DFT results

| compound | space group | functional | result |
|---|---|---|---|
| tetragonal LaZrZn2 intermetallic | P4/mmm | r2SCAN | nearest neighbours (Zr–Zn) 2.86 Å; nearest neighbours (La–Zn) 3.27 Å |
| Rh4AuZn5 | P4/mmm | r2SCAN | nearest neighbours (Rh–Zn) 2.55 Å; nearest neighbours (Au–Zn) 2.72 Å |
| rhombohedral CaLa4Y3S8 (calcium lanthanum yttrium sulfide) | R-3m | r2SCAN | nearest neighbours (Y–S) 2.78 Å; nearest neighbours (Ca–S) 2.80 Å; nearest neighbours (La–S) 2.93 Å |
| LaZnGa2 | Cmcm | r2SCAN | nearest neighbours (Ga–Ga) 2.54 Å; nearest neighbours (Zn–Ga) 2.73 Å; nearest neighbours (La–Ga) 3.11 Å |
| KSr3RhO6 | R-3c | r2SCAN | nearest neighbours (Rh–O) 2.00 Å; nearest neighbours (K–O) 2.56 Å; nearest neighbours (Sr–O) 2.56 Å |
| orthorhombic Sc2AgIn5 intermetallic | Pbam | r2SCAN | nearest neighbours (Ag–In) 2.99 Å; nearest neighbours (Sc–In) 3.08 Å |
| monoclinic Sc8CoCu2 intermetallic | C2/m | r2SCAN | nearest neighbours (Sc–Cu) 2.56 Å; nearest neighbours (Sc–Co) 2.67 Å |
| triclinic SrSn4Se6 (strontium tin selenide) | P1 | r2SCAN+rVV10 | nearest neighbours (Sn–Se) 2.48 Å; nearest neighbours (Sr–Se) 3.10 Å |